Simulation summary

crystal; symmetry; case; functional; result
Hf₃ZrCN₃; R3m; +0.5% [0001] uniaxial strain; DFT-PBE; calculated band gap 0.00 eV
TiRuO₄; P-42₁m; (100) plane strained biaxially by -0.5%; MACE-MPA-0 (machine-learned potential); "strain energy 0.288 meV atom⁻¹; half-trace of the in-plane stress tensor (compression negative) -0.856 GPa"
VNbO₄; Cmmm; +1% [010] uniaxial strain; PET-OMat-S (machine-learned potential); "strain energy 0.849 meV atom⁻¹; tension-positive uniaxial stress 2.353 GPa"
CdZn₅S₃Se₃; P3m1; shear strain of +0.75% between the [1-100] and [11-20] directions; HSE06@PBE; calculated band gap 2.09 eV